| crystal | symmetry | system | theory | remark | result |
|---|---|---|---|---|---|
| BaAgGa3 | #119 | - | PET-MAD-S 1.6 (machine-learned potential) | - | elastic constant C44 39.66 GPa; Poisson's ratio (Hill average) 0.246; longitudinal speed of sound in a polycrystal 3.711 km/s; transverse speed of sound in a polycrystal 2.155 km/s; elastic Debye temperature 251.4 K |
| Ta4Au | #69 | -3% isotropic strain within the (010) plane | PET-OMAD-S (machine-learned potential) | - | energy relative to the unstrained cell 23.03 meV/atom; mean in-plane stress, positive in tension -7.511 GPa |
| RbClF | #139 | keeping the KClF lattice | B1WC | - | computed band gap 4.60 eV |
| ordered BeSe0.4Te0.6 | #119 | P = 12 GPa | HSE06 | - | computed band gap 2.21 eV |
| CH4 | #15 | - | r2SCAN+D3(BJ) | - | volume 8.8 Å³ per atom |
| RuSF | P3m1 | - | PBEsol | - | density of states within about 0.2 eV of the Fermi level 0.882 states/eV per atom; mean Fermi velocity 1.498 10⁵ m/s; spin polarisation near the Fermi level -27.17 %; largest spin moment on one atom 0.336 μB |
| HfCrSi2C4 | P3m1 | - | vdW-DF-cx | - | formation energy 0.08 eV per atom |
| NbZr2CN2 | #44 | keeping the HfZr2CN2 lattice | HSE06 | - | computed band gap 0.00 eV |
| ordered Mg0.4Zn0.6S0.2Se0.8 | #160 | - | LDA+U | - | volume 22.1 Å³ per atom |
| TiPtAuLi | #119 | - | PBEsol | - | bulk modulus 146 GPa |
| Zn4OTe2S | #111 | - | r2SCAN | - | formation energy -0.73 eV per atom |
| AgAuIn4 | P4/mmm | - | PBEsol | without LO-TO splitting | highest zone-center phonon 151 cm⁻¹ |